Computed values

We ran HSE06 on r2SCAN geometries on Ru migration by the interstitial mechanism in MoP in P-6m2 (remark: not checked against measurements; a hybrid on so coarse a k-mesh is unreliable in a metal) and found that its migration barrier (within the (001) plane) is 1.45 eV.

When vacancy-assisted magnesium migration in Al1 Ni1 in Pm-3m, No. 221 (on Ni's site, paired with a vacancy of Ni) is calculated with optB86b-vdW on r2SCAN geometries (remark: not checked against measurements; an upper bound; activation energies built on it missed their lab check), the migration barrier (in all three dimensions) is 2.54 eV and the top of the highest hop in which the guest moves (above the lowest guest-vacancy pair) is 1.22 eV.